## bismuth telluride (Bi2Te3), two-dimensional crystal, 2L, θ = 180°, Te aligned over a deeper Te atom
HSEsol results
remark: doubtful
EA: 4.4 eV

## InS, sheet
r²SCAN+D3(BJ) results
EA: 4.4 eV

## tin zinc selenide (SnZnSe2), two-dimensional crystal, bilayer, 180° twist, Se on top of Se
LDA results
remark: doubtful
EA: 6.1 eV

## Ga1 In1 S1 Se1, two-dimensional crystal, bilayer, 180° twist, Se on top of S
HSE06@PBE results
remark: doubtful
EA: 4.4 eV

## In2 S1 Se1, two-dimensional crystal, parallel-stacked bilayer with Se in the hollow position
PBE+D3(BJ) results
remark: doubtful
EA: 4.8 eV

## Mo1 S1 Se1, two-dimensional crystal
vdW-DF-C09 results
remark: doubtful
EA: 3.8 eV

## lead mercury telluride (PbHgTe2), two-dimensional crystal, bilayer, parallel stacking, Te over Hg
r²SCAN+D3(BJ) results
remark: doubtful
EA: 4.7 eV

## Sc2SeTe2, sheet, two layers, parallel, Te over Se
LDA results
remark: doubtful
EA: 5.3 eV

## zirconium sulfide (ZrS2), two-dimensional crystal, bilayer, 180° twist, S on top of S
HSE06 results
EA: 5.3 eV

## Bi2Te2S, sheet, two layers, parallel, Te over Te
HSE06@PBE results
EA: 4.3 eV

## S1 Te1 W1, two-dimensional crystal, two monolayers stacked with a 180° twist, sulfur over hollow sites
LDA results
remark: doubtful
EA: 3.3 eV

## Zn2PBr, sheet, two layers, turned 180°, Br over P
HSE06 results
remark: doubtful
EA: 3.7 eV

## I1 P1 Zn2, two-dimensional crystal, parallel-stacked bilayer, I on top of I
PBE+D3(BJ) results
remark: doubtful
EA: 3.7 eV

## S1 Se1 Sn1, two-dimensional crystal
LDA results
remark: doubtful
EA: 5.3 eV

## gallium sulfide (GaS), two-dimensional crystal, two monolayers stacked with a 180° twist, sulfur over hollow sites
LDA results
EA: 4.1 eV

## molybdenum telluride (MoTe2), two-dimensional crystal, bilayer, 180° twist, Te on top of Te
rev-vdW-DF2 results
EA: 4.0 eV